Sr3Cu2Cd2As4 (P-3m1, no. 164), neutral Cd monovacancy (V_Cd), at the Cd-rich extreme; r2SCAN; unrelaxed defect formation energy 1.30 eV; change in total magnetic moment 0.0 μ_B